First-principles data

At the PET-OMat-S+D3(BJ) (machine-learned potential) level, Re₂SSe₂Te [P1̄] shows a formation energy from the elements of -0.39 eV atom⁻¹.
According to TM, Cu8Al [I4/mmm] (remark: doubtful: it includes the strain energy of another functional's geometry) has a formation energy from the elements of -0.08 eV atom⁻¹.
According to PET-OMat-S (machine-learned potential), CaTi₂N₃ [Immm] has a formation energy from the elements of -1.54 eV atom⁻¹.
According to r2SCAN+rVV10, Pt₄Ni₃PdAu₄Ga₄ [I4mm] (remark: doubtful: it includes the strain energy of another functional's geometry) has a formation energy from the elements of -0.31 eV atom⁻¹.